Computed values

r²SCAN run on rhombohedral GaSi2P (space group #160) finished: formation enthalpy = -0.2 eV/atom
r²SCAN+rVV10 run on monoclinic ZrW4O12 (space group #14) finished: formation enthalpy = -2.4 eV/atom
r²SCAN run on orthorhombic lithium cyanide (LiCN) (space group #62) finished: formation enthalpy = -0.3 eV/atom; vs experiment: formation enthalpy = -121 kJ/mol
r²SCAN+rVV10 run on As2SeS2 (space group P21/c) finished: formation enthalpy = -0.1 eV/atom
r²SCAN run on SrAcCrO4 (space group I4mm) finished: formation enthalpy = -3.1 eV/atom
r²SCAN run on orthorhombic NaAg2In5 (space group #71) finished: formation enthalpy = -0.1 eV/atom
r²SCAN run on rhombohedral Mg3GeN3 (space group #148) finished: formation enthalpy = -0.7 eV/atom
r²SCAN run on tetragonal YGeO (space group #129) finished: formation enthalpy = -2.3 eV/atom
r²SCAN run on rhombohedral Sc2SiS (space group #166) finished: formation enthalpy = -1.4 eV/atom
rev-vdW-DF2 run on SbSeI (space group Pnma) finished: formation enthalpy = -0.3 eV/atom; vs experiment: formation enthalpy = -22.3 kcal/mol (vapour pressure measurement)
r²SCAN run on Zr4In5 (space group I4/mmm) finished: formation enthalpy = -0.4 eV/atom
r²SCAN run on orthorhombic Tm6Pd2Al (space group #71) finished: formation enthalpy = -0.6 eV/atom
r²SCAN run on zinc-blende GeSi (space group F-43m) finished: formation enthalpy = 0.0 eV/atom
r²SCAN run on tetragonal Fe5Al2Si (space group #139) finished: formation enthalpy = -0.2 eV/atom
r²SCAN run on cubic bismuth orthosilicate (Bi4Si3O12) (space group #220) finished: formation enthalpy = -2.2 eV/atom
r²SCAN+rVV10 run on monoclinic ScNb2O6 (space group #14) finished: formation enthalpy = -3.2 eV/atom
r²SCAN+rVV10 run on monoclinic SrGa2As2 (space group #10) finished: formation enthalpy = -0.8 eV/atom
r²SCAN run on tetragonal Y3Mg2Os (space group #123) finished: formation enthalpy = -0.2 eV/atom
r²SCAN run on Cu3AsSe2S2 (space group Pmn21) finished: formation enthalpy = -0.2 eV/atom
r²SCAN+rVV10 run on hexagonal BaIn2P2 (space group #194) finished: formation enthalpy = -0.8 eV/atom
r²SCAN run on orthorhombic La2Pd3Si (space group #25) finished: formation enthalpy = -0.9 eV/atom
HSE run on tetragonal MgZrN2 (space group #141) finished: formation enthalpy = -1.5 eV/atom
r²SCAN run on rhombohedral Li4TaNb3O12 (space group #146) finished: formation enthalpy = -2.8 eV/atom
r²SCAN run on HfO2 (space group P-3m1) finished: formation enthalpy = -3.5 eV/atom; vs experiment: HfO2 (phase not stated): formation enthalpy = -1113.7 kJ/mol, or -3.8476 eV/atom